First-principles data

r²SCAN+D3(BJ) run on MgV2I6 (C2/m, No. 12) finished: lowest optical phonon frequency at Γ (imaginary shown as negative) = 46.73 1/cm
HSE run on Ni2AuCd (P4/mmm, No. 123), +0.5% uniaxial strain along [100] finished: average volume per atom = 14.3 Å³/atom